r2SCAN+U run on AmMnTeO6 (C2/c) finished: m*_DOS (electrons) = 4.7 m0, effective density of states in the conduction band at room temperature = 2.6e+20 cm⁻³, gap to the next-higher conduction band in the same spin channel = 0.00 eV, ΔE from CBM to opposite-spin CBM = 1.19 eV, hole eff. mass = 12 m0, m*_DOS,h = 5.3 m0
r2SCAN+U+rVV10 run on K3Mn2I2Cl5 (I4/mmm) finished: m*_DOS (electrons) = 4.7 m0, effective density of states in the conduction band at room temperature = 2.5e+20 cm⁻³, gap to the next-higher conduction band in the same spin channel = 0.00 eV, hole eff. mass = 3.4 m0, m*_DOS,h = 4.5 m0, effective valence band density of states (300 K) = 2.4e+20 cm⁻³
r2SCAN+rVV10 run on KCmGeS4 (P21) finished: m*_DOS (electrons) = 1.9 m0, effective density of states in the conduction band at room temperature = 6.4e+19 cm⁻³, gap to the next-higher conduction band in the same spin channel = 0.16 eV, hole eff. mass = 0.95 m0, m*_DOS,h = 2.3 m0, effective valence band density of states (300 K) = 8.5e+19 cm⁻³
r2SCAN+U run on CoMg30YO32 (P4/mmm) finished: m*_DOS (electrons) = 0.30 m0, effective density of states in the conduction band at room temperature = 4e+18 cm⁻³, gap to the next-higher conduction band in the same spin channel = 1.29 eV, ΔE from CBM to opposite-spin CBM = 0.02 eV, m*_DOS,h = 24 m0, effective valence band density of states (300 K) = 3e+21 cm⁻³
r²SCAN run on Sm4Si2O7Se3 (I41/amd) finished: m*_DOS (electrons) = 4.2 m0, effective density of states in the conduction band at room temperature = 2.1e+20 cm⁻³, ΔE to next CB = 0.00 eV, hole eff. mass = 1.0 m0, m*_DOS,h = 0.95 m0, effective valence band density of states (300 K) = 2.3e+19 cm⁻³
r2SCAN+rVV10 run on NaAlTe2 (I-42d) finished: m*_DOS (electrons) = 0.28 m0, effective density of states in the conduction band at room temperature = 3.7e+18 cm⁻³, ΔE to next CB = 0.06 eV, hole eff. mass = 0.62 m0, m*_DOS,h = 0.63 m0, effective valence band density of states (300 K) = 1.2e+19 cm⁻³
r2SCAN+U run on chromium(II) chloride (Pnnm) finished: m*_DOS (electrons) = 8.5 m0, effective density of states in the conduction band at room temperature = 6.2e+20 cm⁻³, gap to the next-higher conduction band in the same spin channel = 0.00 eV, hole eff. mass = 5.4 m0, m*_DOS,h = 6.4 m0, effective valence band density of states (300 K) = 4.1e+20 cm⁻³
r2SCAN+rVV10 run on Lu2ZnSe4 (Fd-3m) finished: m*_DOS (electrons) = 0.19 m0, effective density of states in the conduction band at room temperature = 2.1e+18 cm⁻³, ΔE to next CB = 1.47 eV, hole eff. mass = 0.70 m0, m*_DOS,h = 1.6 m0, effective valence band density of states (300 K) = 5e+19 cm⁻³
r2SCAN+rVV10 run on ZnSmFrSe3 (Cmcm) finished: m*_DOS (electrons) = 0.53 m0, effective density of states in the conduction band at room temperature = 9.6e+18 cm⁻³, ΔE to next CB = 0.34 eV, hole eff. mass = 0.73 m0, m*_DOS,h = 1.3 m0, effective valence band density of states (300 K) = 3.8e+19 cm⁻³
r²SCAN run on CdLiPO4 (Pna21) finished: m*_DOS (electrons) = 0.47 m0, effective density of states in the conduction band at room temperature = 8e+18 cm⁻³, ΔE to next CB = 1.32 eV, hole eff. mass = 3.3 m0, m*_DOS,h = 7.7 m0, effective valence band density of states (300 K) = 5.4e+20 cm⁻³
r2SCAN+rVV10 run on C12H12Cl3NO2 (P-1) finished: m*_DOS (electrons) = 12 m0, effective density of states in the conduction band at room temperature = 1.1e+21 cm⁻³, ΔE to next CB = 0.29 eV, hole eff. mass = 9.0 m0, m*_DOS,h = 8.2 m0, effective valence band density of states (300 K) = 5.9e+20 cm⁻³
r2SCAN+rVV10 run on OsRb2I2Br4 (Fmmm) finished: m*_DOS (electrons) = 4.6 m0, effective density of states in the conduction band at room temperature = 2.5e+20 cm⁻³, gap to the next-higher conduction band in the same spin channel = 0.03 eV, hole eff. mass = 1.9 m0, m*_DOS,h = 3.0 m0, effective valence band density of states (300 K) = 1.3e+20 cm⁻³
r²SCAN run on AlInO3 (R-3) finished: m*_DOS (electrons) = 0.31 m0, effective density of states in the conduction band at room temperature = 4.3e+18 cm⁻³, ΔE to next CB = 3.16 eV, hole eff. mass = 2.8 m0, m*_DOS,h = 10 m0, effective valence band density of states (300 K) = 8.2e+20 cm⁻³
r2SCAN+rVV10 run on SnHgTl2S4 (I-42m) finished: m*_DOS (electrons) = 0.59 m0, effective density of states in the conduction band at room temperature = 1.1e+19 cm⁻³, ΔE to next CB = 1.09 eV, hole eff. mass = 0.63 m0, m*_DOS,h = 0.71 m0, effective valence band density of states (300 K) = 1.5e+19 cm⁻³
r2SCAN+rVV10 run on ScPb2NaCl8 (P2/m) finished: m*_DOS (electrons) = 2.4 m0, effective density of states in the conduction band at room temperature = 9.3e+19 cm⁻³, ΔE to next CB = 0.12 eV, hole eff. mass = 1.4 m0, m*_DOS,h = 1.9 m0, effective valence band density of states (300 K) = 6.7e+19 cm⁻³
r²SCAN run on RbKC2 (Pnma) finished: m*_DOS (electrons) = 3.4 m0, effective density of states in the conduction band at room temperature = 1.6e+20 cm⁻³, ΔE to next CB = 0.00 eV, hole eff. mass = 3.9 m0, m*_DOS,h = 7.6 m0, effective valence band density of states (300 K) = 5.3e+20 cm⁻³
r2SCAN+U run on Nb2MnCa2O8 (C2/c) finished: m*_DOS (electrons) = 9.7 m0, effective density of states in the conduction band at room temperature = 7.6e+20 cm⁻³, gap to the next-higher conduction band in the same spin channel = 0.00 eV, hole eff. mass = 11 m0, m*_DOS,h = 12 m0, effective valence band density of states (300 K) = 1e+21 cm⁻³
r2SCAN+rVV10 run on Dy2KCl7 (P21/c) finished: m*_DOS (electrons) = 2.0 m0, effective density of states in the conduction band at room temperature = 7e+19 cm⁻³, ΔE to next CB = 0.00 eV, hole eff. mass = 6.1 m0, m*_DOS,h = 5.8 m0, effective valence band density of states (300 K) = 3.5e+20 cm⁻³
r²SCAN run on MoNa2Te4O12 (C2/c) finished: m*_DOS (electrons) = 5.2 m0, effective density of states in the conduction band at room temperature = 3e+20 cm⁻³, ΔE to next CB = 0.00 eV, hole eff. mass = 3.1 m0, m*_DOS,h = 5.9 m0, effective valence band density of states (300 K) = 3.6e+20 cm⁻³
r2SCAN+U+rVV10 run on MnTlLiBr4 (I-4) finished: m*_DOS (electrons) = 14 m0, effective density of states in the conduction band at room temperature = 1.3e+21 cm⁻³, gap to the next-higher conduction band in the same spin channel = 0.08 eV, hole eff. mass = 1.8 m0, m*_DOS,h = 1.5 m0, effective valence band density of states (300 K) = 4.4e+19 cm⁻³
r2SCAN+U run on Cs2UBr5F (Cm) finished: m*_DOS (electrons) = 8.1 m0, effective density of states in the conduction band at room temperature = 5.8e+20 cm⁻³, gap to the next-higher conduction band in the same spin channel = 0.01 eV, ΔE from CBM to opposite-spin CBM = 0.86 eV, hole eff. mass = 16 m0, m*_DOS,h = 6.0 m0
r²SCAN run on NpY2LaO8 (P2/m) finished: m*_DOS (electrons) = 8.7 m0, effective density of states in the conduction band at room temperature = 6.5e+20 cm⁻³, ΔE to next CB = 0.57 eV, hole eff. mass = 1.5 m0, m*_DOS,h = 4.7 m0, effective valence band density of states (300 K) = 2.5e+20 cm⁻³
r²SCAN run on Ba2CuMoO6 (C2/m) finished: m*_DOS (electrons) = 21 m0, effective density of states in the conduction band at room temperature = 2.4e+21 cm⁻³, gap to the next-higher conduction band in the same spin channel = 0.60 eV, hole eff. mass = 3.0 m0, m*_DOS,h = 4.9 m0, effective valence band density of states (300 K) = 2.7e+20 cm⁻³
r2SCAN+rVV10 run on Cu3TaPo4 (P-43m) finished: m*_DOS (electrons) = 2.3 m0, effective density of states in the conduction band at room temperature = 8.7e+19 cm⁻³, ΔE to next CB = 0.40 eV, hole eff. mass = 0.50 m0, m*_DOS,h = 0.99 m0, effective valence band density of states (300 K) = 2.5e+19 cm⁻³
r2SCAN+rVV10 run on Nd2PrRb3S6 (C2/m) finished: m*_DOS (electrons) = 1.4 m0, effective density of states in the conduction band at room temperature = 4e+19 cm⁻³, ΔE to next CB = 0.45 eV, hole eff. mass = 1.0 m0, m*_DOS,h = 1.8 m0, effective valence band density of states (300 K) = 6.2e+19 cm⁻³
r²SCAN run on Ba8Al10O5(BO3)12 (P-1) finished: m*_DOS (electrons) = 0.55 m0, effective density of states in the conduction band at room temperature = 1e+19 cm⁻³, ΔE to next CB = 0.82 eV, hole eff. mass = 21 m0, m*_DOS,h = 13 m0, effective valence band density of states (300 K) = 1.2e+21 cm⁻³
r²SCAN run on Li2PtTeO6 (Pnn2) finished: m*_DOS (electrons) = 3.8 m0, effective density of states in the conduction band at room temperature = 1.8e+20 cm⁻³, ΔE to next CB = 0.18 eV, hole eff. mass = 3.3 m0, m*_DOS,h = 4.0 m0, effective valence band density of states (300 K) = 2e+20 cm⁻³
r2SCAN+U run on Fe4CaBaO8 (P-31m) finished: m*_DOS (electrons) = 30 m0, effective density of states in the conduction band at room temperature = 4e+21 cm⁻³, gap to the next-higher conduction band in the same spin channel = 0.00 eV, hole eff. mass = 5.8 m0, m*_DOS,h = 10 m0, effective valence band density of states (300 K) = 8e+20 cm⁻³
r²SCAN run on Bi3SbO7 (P-1) finished: m*_DOS (electrons) = 1.4 m0, effective density of states in the conduction band at room temperature = 4.2e+19 cm⁻³, ΔE to next CB = 0.37 eV, hole eff. mass = 3.4 m0, m*_DOS,h = 5.5 m0, effective valence band density of states (300 K) = 3.3e+20 cm⁻³
r2SCAN+U+rVV10 run on K2MnInCl6 (P-1) finished: m*_DOS (electrons) = 1.1 m0, effective density of states in the conduction band at room temperature = 3e+19 cm⁻³, gap to the next-higher conduction band in the same spin channel = 0.03 eV, hole eff. mass = 3.8 m0, m*_DOS,h = 4.1 m0, effective valence band density of states (300 K) = 2.1e+20 cm⁻³
r2SCAN+U run on V3Tl2RbF12 (R-3m) finished: m*_DOS (electrons) = 5.1 m0, effective density of states in the conduction band at room temperature = 2.9e+20 cm⁻³, gap to the next-higher conduction band in the same spin channel = 0.14 eV, ΔE from CBM to opposite-spin CBM = 1.32 eV, hole eff. mass = 6.2 m0, m*_DOS,h = 5.0 m0
r²SCAN run on LaOsO5 (C2/c) finished: m*_DOS (electrons) = 4.6 m0, effective density of states in the conduction band at room temperature = 2.4e+20 cm⁻³, gap to the next-higher conduction band in the same spin channel = 0.03 eV, hole eff. mass = 1.4 m0, m*_DOS,h = 5.1 m0, effective valence band density of states (300 K) = 2.9e+20 cm⁻³